| Crystal | Symmetry | System | Functional | Remark | Result |
|---|---|---|---|---|---|
| La<sub>14</sub>InSn | P4/mmm | neutral V<sub>La</sub> defect (site 1 of 5), periodic cell with 32 atoms | HSE06 hybrid DFT | - | near-Fermi-level density of states (DOS, window half-width ≈ 0.4 eV) 1.118 states/eV per atom |
| CdZnSeTe | Cc | (010) face, 4.3-Å-thick slab | GW (G0W0@r²SCAN) | - | calculated minimum direct energy gap 4.234 eV |
| Sr<sub>3</sub>Mg<sub>2</sub>Al<sub>4</sub> | C2/m | - | SevenNet-0 (machine-learned potential) | - | mean atomic volume 29 Å^3/atom |
| Ca<sub>7</sub>Sn<sub>2</sub>GeN<sub>2</sub> | Cmmm | neutral V<sub>Ca</sub> defect (site 2 of 4), 24-atom host supercell, chemical potentials taken from the elemental phases | MS1 | doubtful: it includes the strain energy of another functional's geometry | energy of formation 2.6 eV |
| HfSnSe<sub>2</sub>Te<sub>2</sub> | C2/m | (100) face, 18.6-Å-thick slab | HSE06 hybrid DFT | doubtful: it includes the strain energy of another functional's geometry | surface energy γ 0.0 J/m^2 |
| ScRh2Si2 | I4/mmm | (100) surface, 7.9 Å film | PET-OMAD-S (machine-learned potential) | - | surface energy γ 2.1 J/m^2 |
| Sc<sub>4</sub>PS<sub>4</sub> | I4/m | (110) face, 11.5-Å-thick slab | r2SCAN meta-GGA | - | E<sub>vac</sub> − E<sub>F</sub> 3.7 eV |
| Mg<sub>5</sub>Pd<sub>4</sub>Sn | P4/mmm | Ca<sub>Mg</sub> defect (site 3 of 3), site fraction 1/20 | DFT (PBEsol) | - | substitution energy -0.2 eV |